First-principles data

| compound | symmetry | functional | remark | formation enthalpy [eV/atom] |
|---|---|---|---|---|
| ZnPtAs | F-43m | AM05 | - | -0.3 |
| ZrVI6 | P-31m | r2SCAN+D3(BJ) | not the ground state | -1.3 |